Calculated properties

Within r2SCAN meta-GGA, Au$_4$InP$_{10}$ (R3m) is found to have a resistivity–mean free path product along the worst axis of 93.4 ×10⁻¹⁶ Ω m².
MoAl (P4/nmm) was studied in r2SCAN meta-GGA, where its resistivity–mean free path product along the worst axis equals 22.0 ×10⁻¹⁶ Ω m².
Within r2SCAN meta-GGA, La$_2$CuAu (P2$_1$/m) is found to have a resistivity–mean free path product along the worst axis of 20.4 ×10⁻¹⁶ Ω m².
Ca$_4$MgZn$_3$ (R-3m) was studied in r2SCAN meta-GGA, where its resistivity–mean free path product along the worst axis equals 13.1 ×10⁻¹⁶ Ω m².
Within r2SCAN meta-GGA, Ta$_3$Fe$_2$ (P4/mmm) is found to have a resistivity–mean free path product along the worst axis of 26.9 ×10⁻¹⁶ Ω m² and a current spin polarisation P of 22 %.
SrIr$_2$In$_2$ (P2$_1$/m) was studied in r2SCAN meta-GGA, where its resistivity–mean free path product along the worst axis equals 45.5 ×10⁻¹⁶ Ω m².
Cr$_4$Mn$_2$Ga$_3$C$_3$ (C2/c) was studied in r2SCAN meta-GGA, where its resistivity–mean free path product along the worst axis equals 156 ×10⁻¹⁶ Ω m².
Within r2SCAN meta-GGA, Y$_3$Mg$_3$RhCuAu (P-6) is found to have a resistivity–mean free path product along the worst axis of 27.1 ×10⁻¹⁶ Ω m².
Within r2SCAN meta-GGA, Yb$_2$Cu$_2$In (P4/mbm) is found to have a resistivity–mean free path product along the worst axis of 15.3 ×10⁻¹⁶ Ω m².
Within r2SCAN meta-GGA, Zr$_3$Rh$_4$In (Pmma) is found to have a resistivity–mean free path product along the worst axis of 26.9 ×10⁻¹⁶ Ω m².
Within r2SCAN meta-GGA, VCuZnAl (P4mm) is found to have a resistivity–mean free path product along the worst axis of 26.0 ×10⁻¹⁶ Ω m².
Within r2SCAN+rVV10, Ag$_3$TeSe$_2$ (P2$_1$/m) is found to have a resistivity–mean free path product along the worst axis of 104 ×10⁻¹⁶ Ω m².